DFT results

* magnesium substituted for nickel at the (011) twin boundary in MnP-structured NiSi, 1.51 solute atoms per nm²: DFT-r2SCAN (remark: not checked against measurements) segregation energy at the most favorable site relative to the corresponding bulk NiSi site, negative if segregating -0.84 eV